First-principles data

Q: What does PET-OMat-S (machine-learned potential) give for Co1 Ge2 (Pnnm)?
A: The lowest optical phonon at the zone centre (negative if imaginary) is 59.60 cm⁻¹.